DFT results

PBE0-D3(BJ) run on gas-phase reaction SnH3(tBu) → SnH3 + tBu finished: bond-breaking enthalpy at 298 K = 230.0 kJ mol⁻¹, ΔS(298 K, 1 bar) for the reaction = 185 J/(mol K)
CCSD(T)//PBE0-D3(BJ) run on the gas-phase reaction GeMe3(OiPr) → GeMe2(OiPr) + Me finished: bond-breaking enthalpy at 298 K = 337.8 kJ mol⁻¹
CCSD(T)//PBE0-D3(BJ) run on the gas-phase reaction SiF2Cl2 → SiFCl2 + F finished: bond-breaking enthalpy at 298 K = 661.2 kJ mol⁻¹
PBE0-D3(BJ) run on gas-phase reaction Cu(OEt) → Cu + OEt (remark: not checked against measurements) finished: bond-breaking enthalpy at 298 K = 224.8 kJ mol⁻¹, ΔS(298 K, 1 bar) for the reaction = 126 J/(mol K)
ωB97M(2)//PBE0-D3(BJ) run on gas-phase reaction SnMe3(acac) → SnMe2(acac) + Me, acac: acetylacetonato finished: bond-breaking enthalpy at 298 K = 285.7 kJ mol⁻¹
PBE0-D3(BJ) run on gas-phase reaction ZrCpCl3 → ZrCpCl2 + Cl (remark: not checked against measurements) finished: bond-breaking enthalpy at 298 K = 455.6 kJ mol⁻¹, ΔS(298 K, 1 bar) for the reaction = 158 J/(mol K)
PBE0-D3(BJ) run on gas-phase reaction Ru(dmbd)(CO)3 → Ru(dmbd)(CO)2 + CO, dmbd: 2,3-dimethylbutadiene (remark: this method missed its lab check) finished: bond-breaking enthalpy at 298 K = 181.5 kJ mol⁻¹, ΔS(298 K, 1 bar) for the reaction = 167 J/(mol K)
ωB97M(2)//PBE0-D3(BJ) run on gas-phase reaction LaCl2(OEt) → LaCl2 + OEt (remark: not checked against measurements) finished: bond-breaking enthalpy at 298 K = 489.4 kJ mol⁻¹
PBE0-D3(BJ) run on the gas-phase reaction TeFCl → TeCl + F (remark: spin-orbit coupling is treated only roughly) finished: bond-breaking enthalpy at 298 K = 334.3 kJ mol⁻¹, ΔS(298 K, 1 bar) for the reaction = 113 J/(mol K)
PBE0-D3(BJ) run on gas-phase reaction GeF2Cl2 → GeF2Cl + Cl finished: bond-breaking enthalpy at 298 K = 377.9 kJ mol⁻¹, ΔS(298 K, 1 bar) for the reaction = 146 J/(mol K)
PBE0-D3(BJ) run on the gas-phase reaction SiHCl3 → SiHCl2 + Cl finished: bond-breaking enthalpy at 298 K = 449.8 kJ mol⁻¹, ΔS(298 K, 1 bar) for the reaction = 147 J/(mol K)
r2SCAN-D4//PBE0-D3(BJ) run on the gas-phase reaction SiH(NMe2)3 → SiH(NMe2)2 + NMe2 (remark: not checked against measurements) finished: bond-breaking enthalpy at 298 K = 365.3 kJ mol⁻¹